DFT results

Q: What does band alignment in G0W0 (on r2SCAN's bands) give for tetragonal LiGaSnO4(100) surface (P4122)?
A: The G0W0 ionization potential is 7.87 eV and the electron affinity χ of the lowest-energy surface from G_0W_0 is 2.98 eV.

Q: What does band alignment in G0W0 (on r2SCAN's bands) give for the (100) surface of TlBiCl6 (C2/m)?
A: The G0W0 ionization potential is 8.87 eV and the electron affinity χ of the lowest-energy surface from G_0W_0 is 5.76 eV.

Q: What does band alignment in G0W0 (on r2SCAN's bands) give for the (01-12) surface of TlGaF6 (R-3)?
A: The G0W0 ionization potential is 12.83 eV and the electron affinity χ of the lowest-energy surface from G_0W_0 is 6.31 eV.

Q: What does band alignment in G0W0 (on r2SCAN's bands) give for γ-tantalum oxynitride(110) surface?
A: The G0W0 ionization potential is 7.44 eV and the electron affinity χ of the lowest-energy surface from G_0W_0 is 3.95 eV.

Q: What does band alignment in G0W0 (on r2SCAN's bands) give for tetragonal TlCdGaS4(100) surface (I-4)?
A: The G0W0 ionization potential is 8.11 eV and the electron affinity χ of the lowest-energy surface from G_0W_0 is 5.63 eV.

Q: What does band alignment in G0W0 (on r2SCAN's bands) give for the (001) surface of PbGeS2 (P-1)?
A: The G0W0 ionization potential is 5.21 eV and the electron affinity χ of the lowest-energy surface from G_0W_0 is 3.51 eV.

Task: estimate the band alignment in G0W0 (on r2SCAN's bands) result for rhombohedral ReSbO6(01-12) surface (R-3).
Answer: G0W0 ionization potential 9.02 eV and electron affinity χ of the lowest-energy surface from G_0W_0 5.99 eV

Q: What does band alignment in G0W0 (on r2SCAN's bands) give for tetragonal TlMgGaS4(112) surface (I-4)?
A: The G0W0 ionization potential is 8.17 eV and the electron affinity χ of the lowest-energy surface from G_0W_0 is 5.06 eV.